{"formula": "a free-standing (111) film of 5 cation layers cut from cubic (Fm-3m) HfO2", "case": "with 2 H2O taken up on each face per 44 Å² cell", "xc": "PBEsol on r2SCAN+rVV10 geometries", "remark": "not checked against measurements; the film left that phase as it relaxed, and what it became depends on the search; sensitive to the arrangement of H", "vacuum-level difference ΔE_vac between the two sides (absolute value) [eV]": 0.82}